DFT results

At the r2SCAN+U level, CrIr2O6 in No. 136 shows a net magnetic moment μ of 0.0 μ_B/atom. According to HSE06+D3, CuBeAuSnTe4 in No. 82 has a computed band-gap energy of 0.6 eV.